DFT results

compound & method & energy change for attachment to the step from the lower terrace, relative to the terrace site [eV] \\
\hline
single Zn adatom at a close-packed step of Al(100) & RPBE & -0.102 \\